* bct silicon [I4/mmm, no. 139], under uniaxial strain of +1.5% in the [001] direction: DFT-HSE06 (remark: doubtful) computed smallest direct gap 0.688 eV [measured: unstrained Si (Fd-3m): smallest direct gap = 3.5 eV (single crystal, approximate)]